Calculated properties

rev-vdW-DF2 run on Ru(dmbd)(CO)3 adsorbed on Ru(0001) precovered with 10.1 H per nm², 1.59 nm² cell, dmbd: 2,3-dimethylbutadiene (remark: the search may have missed a lower arrangement of the layer) finished: shortest Ru_ads–Ru_surf distance = 2.59 angstrom, minimum adsorbate–surface C–Ru distance = 2.04 angstrom, maximum Ru-C bond length within the adsorbate = 2.32 angstrom, longest intra-adsorbate C-C bond length = 1.51 angstrom, d(Ru–O) in the adsorbate = 2.28 angstrom, maximum C-O bond length within the adsorbate = 1.24 angstrom